According to r²SCAN+U, BiMn<sub>2</sub>PaO<sub>8</sub> (I-4m2, #119) has a Curie–Weiss temperature of -10 K.
According to r²SCAN+U+rVV10, K<sub>2</sub>HgMnCl<sub>6</sub> (P-1, #2) has a Curie–Weiss temperature of -78 K.
At the r²SCAN+U+rVV10 level, MnSb<sub>2</sub>F<sub>12</sub> (P-1, #2) shows a Curie–Weiss temperature of -9.1 K.
According to DFT-r2SCAN, GdBN2 (R-3c) has a Curie–Weiss temperature of -21 K.
At the DFT-r2SCAN level, Ca<sub>2</sub>RhO<sub>4</sub> (Cmmm, #65) shows a Curie–Weiss temperature of 273 K.
At the r²SCAN+U level, Cs<sub>2</sub>RbWF<sub>6</sub> (Fm-3m, #225) shows a Curie–Weiss temperature of -1.3 K.
According to r²SCAN+U, Na<sub>3</sub>Cr<sub>3</sub>TiO<sub>8</sub> (R-3m, #166) has a Curie–Weiss temperature of -98 K.
At the DFT-r2SCAN level, Sc3FeGa3Ge2 (P-62m) (remark: With all its spins parallel, the crystal lies 54 meV per spin above this order in r2SCAN, which is far less than in the model. So its spins don't follow the model, and none of these values can be relied on) shows a Curie–Weiss temperature of -701 K.
At the r²SCAN+rVV10 level, C<sub>26</sub>H<sub>30</sub>Cu<sub>2</sub>N<sub>4</sub>O<sub>10</sub> (P-1, #2) shows a Curie–Weiss temperature of -105 K.
According to r²SCAN+rVV10, C<sub>14</sub>H<sub>32</sub>Gd<sub>2</sub>O<sub>28</sub> (P-1, #2) has a Curie–Weiss temperature of -0.14 K.
At the r²SCAN+rVV10 level, C<sub>22</sub>H<sub>34</sub>N<sub>2</sub>Ni<sub>2</sub>O<sub>20</sub> (P-1, #2) shows a Curie–Weiss temperature of -0.58 K.
According to r²SCAN+U, TlCr3O8 (C2/m) has a Curie–Weiss temperature of -9.2 K.